DFT results

When Sc₃NiZn₂ [#123] is calculated with r2SCAN, the volume is 17.5 Å³/atom. When TiSn₂Pt₂Se₁₀ [#156] is calculated with r²SCAN+rVV10, the energy of formation is -0.60 eV/atom. We ran HSE06 on Sr2NiPdSe4 [C2/m] and found that its calculated smallest direct gap is 1.399 eV. When Hf₃Cu [#123] is calculated with r²SCAN+rVV10, the density of states within about 0.2 eV of the Fermi level is 0.785 states/eV per atom and the mean Fermi velocity is 2.798 10⁵ m/s. When Y2IrCo [P4/mmm] is calculated with PBEsol, the density is 9.484 g/cm³, the mean distance to the nearest neighbour is 2.900 Å, the lattice constant a is 4.746 Å, the lattice constant c is 3.334 Å and the mean distance from the Y site to its 8 nearest neighbours is 2.900 Å. We ran r2SCAN on Nd₂Co₂Al [#71] (pressurized to 10 GPa) and found that its net moment is 1.26 μB/atom. When Ga₂InAs₂Sb [#156] is calculated with HSE06, the calculated band gap is 0.00 eV. When Pd₃Sb₂S₈ [#164] is calculated with r²SCAN+D3(BJ), the calculated smallest direct gap is 1.225 eV. We ran PBEsol on Li₂NiBr₅ [#8] (-1.6% (010) biaxial strain) and found that its largest spin moment on one atom is 0.235 μB, its energy relative to the unstrained cell is 0.865 meV/atom and its mean in-plane stress, positive in tension is -0.306 GPa. We ran GW (G₀W₀@PBE) on WC-type vanadium(IV) carbide and found that its calculated band gap is 0.00 eV. As measured, VC (NaCl type, Fm-3m) has a band gap of 0 eV (a metal, no gap). We ran PET-MAD-S 1.6 (machine-learned potential) on CoPt3Al12 [P4/mmm] (-1.5% biaxial strain in the (001) plane) and found that its volume is 14.0 Å³/atom. When VIr4Ge3 [I4/mmm] is calculated with PET-OMat-S (machine-learned potential) (remark: without LO-TO splitting), the top optical phonon is 273 cm-1. We ran MACE-MPA-0 (machine-learned potential) on Mg3Pd4Pb2 [P-3m1] and found that its energy of formation is -0.45 eV/atom. We ran r2SCAN on Cs2TiBr4I2 [Immm] and found that its density is 4.274 g/cm³, its mean distance to the nearest neighbour is 2.890 Å, its lattice constant a is 7.941 Å, its lattice constant b is 7.943 Å, its lattice constant c is 10.93 Å and its mean distance from the Cs site to its 12 nearest neighbours is 3.943 Å. When K2NaBi [P63/mmc] is calculated with HSE06, the elastic constant C33 is 25.08 GPa, the elastic constant C44 is 7.57 GPa, the Poisson's ratio (Hill average) is 0.224, the longitudinal speed of sound in a polycrystal is 2.837 km/s, the transverse speed of sound in a polycrystal is 1.691 km/s and the elastic Debye temperature is 163.2 K. When H₄Pb₂CuO₄Br₂ [#99] is calculated with SCAN (remark: doubtful: it includes the strain energy of another functional's geometry), the energy of formation is -1.14 eV/atom. We ran HSEsol on Be₄OsGe [#216] and found that its calculated band gap is 0.00 eV. We ran r²SCAN+D3(BJ) on AsS2 [C2/m] and found that its calculated band gap is 1.02 eV. When a two-dimensional (2D) nanosheet of Sb₄SSeTe₄ (uniaxially strained by +2% along a shortest lattice vector) is calculated with r2SCAN, the transverse strain in the plane is -1.279 %. When Pt₂AgCu₂ [#107] is calculated with EAM (force field), the elastic constant C44 is 68.85 GPa, the Poisson's ratio (Hill average) is 0.356, the longitudinal speed of sound in a polycrystal is 3.858 km/s, the transverse speed of sound in a polycrystal is 1.823 km/s and the elastic Debye temperature is 253.3 K. We ran rev-vdW-DF2 on SnSiC2 [R3m] and found that its density of states within about 0.2 eV of the Fermi level is 0.239 states/eV per atom. We ran PET-OMat-S (machine-learned potential) on ordered In₀.₅Ga₀.₅Bi [#25] (remark: doubtful: it relaxed to a cell whose proportions differ from the given one's by over 8%) and found that its lowest optical phonon at the zone centre (negative if imaginary) is 28.88 cm⁻¹. When elemental nitrogen (N) [#194] (+2% (0001) biaxial strain) is calculated with LDA, the hole mass (harmonic mean over directions) is 2.357 m_e, the energy relative to the unstrained cell is -0.113 meV/atom and the mean in-plane stress, positive in tension is 0.107 GPa. We ran PBEsol on WTiO4 [I41md] (remark: doubtful: the average over energy may be far from the value at the Fermi level itself, and can even change the other way) and found that its density of states within about 0.4 eV of the Fermi level is 0.516 states/eV per atom.